Simulation summary

## C6H16BrN in P2_1
r2SCAN+rVV10 results
CBM effective mass: 0.96 m_0

## GeO2 in C2/m
r²SCAN results
CBM effective mass: 0.30 m_0

## Na2TlGaBr4 in P2/m
r2SCAN+rVV10 results
CBM effective mass: 0.60 m_0

## NiMn3Sn2(PO4)6 in P1
r2SCAN+U results
CBM effective mass: 22.00 m_0

## C4H22Cl3NdO10 in P-1
r2SCAN+rVV10 results
CBM effective mass: 0.67 m_0

## KCuVBr5 in C2/c
r2SCAN+U+rVV10 results
CBM effective mass: 2.90 m_0

## K2GeSe2S in C2/m
r2SCAN+rVV10 results
CBM effective mass: 0.99 m_0

## Rb3Tl3PuBr8 in R-3m
r2SCAN+rVV10 results
CBM effective mass: 0.62 m_0